Calculated properties

[optB88-vdW//rev-vdW-DF2] reaction Rh(EtCp)(cod)* → Rh(cod)* + (EtCp)* on Rh(111) precovered with 5.7 CO per nm², 1.57 nm² cell, cod: 1,5-cyclooctadiene (remark: the same calculation in rev-vdW-DF2 missed its lab check on clean surfaces' barriers; the saddle is mainly another motion than the bond's breaking): activation barrier from the adsorbed reactant = 0.31 eV
[optB88-vdW//rev-vdW-DF2] reaction Ru(dmpd)2* → Ru(CH3C(CH)CHC(CH2)CH3)(dmpd)* + H* on Ru(0001) precovered with 7.5 O per nm², 1.59 nm² cell, dmpd: 2,4-dimethylpentadienyl (remark: the same calculation in rev-vdW-DF2 missed its lab check on clean surfaces' barriers): activation barrier from the adsorbed reactant = 0.52 eV, energy of the transition state less that on the clean surface, both relative to the gas = 0.33 eV
[r2SCAN+rVV10//rev-vdW-DF2] surface reaction CH3CH(CH3)OH(ads) → CH3CH(CH3)O(ads) + H(ads) on Mo(110) precovered with 2.3 ethylcyclopentadienyl groups per nm², 1.75 nm² surface supercell (remark: the same calculation in rev-vdW-DF2 missed its lab check on clean surfaces' barriers): activation barrier from the adsorbed reactant = 0.30 eV
[optB88-vdW//rev-vdW-DF2] the reaction H2O2* → OOH* + H* on Ir(111) precovered with 1.9 (MeCp) per nm², 1.61 nm² cell (remark: the same calculation in rev-vdW-DF2 missed its lab check on clean surfaces' barriers): activation barrier from the adsorbed reactant = 0.43 eV